Calculated properties

1. non-crystalline InGaZnO4 formed by cooling at 270 kelvin per picosecond, H atom (neighbours Ga at 1.56 Å (which has 3 O); nearest O at 2.76 and 2.79 Å) at an O vacancy holding one H (charge 0; as H on metal; the missing O was bonded to 1 In, 1 Ga and 2 Zn; nearest metals Ga at 1.9 Å, Zn at 2.4 Å, Zn at 2.5 Å, In at 2.9 Å and Ga at 3.4 Å): r²SCAN (remark: not checked against measurements; a learned potential made the glass; this form is never the stable one in HSE06) isotropic hyperfine coupling a_iso(¹H) 5.4 MHz, principal ¹H hyperfine coupling constant of least magnitude 3.9 MHz, ¹H hyperfine interaction along the principal axis of second-strongest coupling 4.0 MHz, strongest principal hyperfine coupling to the hydrogen-1 nucleus 8.1 MHz